Calculated properties

Compound  Symmetry  Case  Method  Remark  Highest-frequency Γ mode without LO–TO splitting [cm⁻¹]
Na2AgNbO4  I-42m  -  GAM  without LO-TO splitting  769
orthorhombic ScGe2 (scandium germanide)  Cmcm, orthorhombic  +2% biaxial strain in the (001) plane  DFT (r2SCAN)  without LO-TO splitting  263
orthorhombic HfPb2GeO8  Cmm2, orthorhombic  -  DFT (r2SCAN)  without LO-TO splitting  754
orthorhombic BeHg3S2Se2  Fmm2, orthorhombic  -  hybrid DFT (HSE06)  without LO-TO splitting  515
rhombohedral ordered AlP0.4As0.2Sb0.4  R3m, rhombohedral  -  DFT (PBEsol)  without LO-TO splitting  437
tetragonal intermetallic Mg2Lu2Zr  I4/mmm, tetragonal  -  PET-OMAD-S (machine-learned potential)  without LO-TO splitting  240
hexagonal KBrCl2  P63/mmc, hexagonal  on the lattice of RbBrCl2  PBEsol+D4  without LO-TO splitting  301
hexagonal SrHgSi (strontium mercury silicide)  P63/mmc, hexagonal  -  DFT (LDA)  without LO-TO splitting  277